{"formula": "RbICl", "sg": "P-1", "xc": "r²SCAN+D3(BJ)", "average high-frequency dielectric constant": 3.051, "static refractive index n(0) averaged over directions": 1.747}
{"formula": "Mg2Hg5S7", "sg": "R3m", "xc": "hybrid DFT (HSE06)", "remark": "without LO-TO splitting", "highest optical phonon frequency at Γ [cm-1]": 381}
{"formula": "Ba6SSe3Te2", "sg": "C2/m", "xc": "DFT-PBEsol", "elastic Debye temperature θD [K]": 203.3}
{"formula": "InGa3AlAs2Sb3", "sg": "Cm", "case": "P = 1.5 GPa", "xc": "CAM-B3LYP", "calculated VBM–CBM gap [eV]": 3.58}
{"formula": "Zn4SiGeO8", "sg": "F-43m", "xc": "r²SCAN+rVV10", "cell volume per atom [Å3/atom]": 9.9}
{"formula": "TlIO3", "sg": "R3m", "xc": "HSE06+BSE", "index of refraction at 589 nm (excitons included)": 2.290, "measured": "TlIO3 (phase not stated): refractive index = 2.04 (at 532 nm, in the basal plane, 298 K)"}
{"formula": "Rh", "sg": "P63/mmc", "case": "(0001) biaxial strain, ε∥ = +2%, ε⊥ = 0", "xc": "DFT (r2SCAN)", "basal-plane resistivity scaling figure of merit (ρ0λ) [10⁻¹⁶ Ω m²]": 4.412, "(ρλ)_c [10⁻¹⁶ Ω m²]": 3.621, "total energy per atom referenced to zero strain [meV/atom]": 21.96, "mean in-plane stress σ∥ (positive = tensile) [GPa]": 11.79}
{"formula": "La2CuBiS5", "sg": "Ima2", "xc": "DFT (LDA)", "calculated VBM–CBM gap [eV]": 1.36}
{"formula": "ordered Nb0.125Ta0.875", "sg": "P4/mmm", "xc": "SOGGA", "cell volume per atom [Å3/atom]": 17.6}
{"formula": "rock-salt GaAs", "sg": "Fm-3m", "xc": "hybrid DFT (HSE06)", "calculated VBM–CBM gap [eV]": 0.00, "measured": "GaAs (F-43m): band gap = 1.42 eV (300 K, bulk)"}
{"formula": "NaGaIn2Br6", "sg": "R-3", "xc": "DFT (LDA)", "cell volume per atom [Å3/atom]": 27.9}
{"formula": "Sr2CaSbCl3", "sg": "P4/mmm", "xc": "DFT-PBEsol", "electron effective mass m* [mₑ]": 0.43}